First-principles data

Zn3Cd2S2Te3 (Cm, #8) was studied in DFT (LDA) (remark: doubtful: it includes the strain energy of another functional's geometry), where its Cd5S2Te3–Zn5S2Te3 mixing energy (Imm2 endmembers as reference) equals 4.235 meV/atom.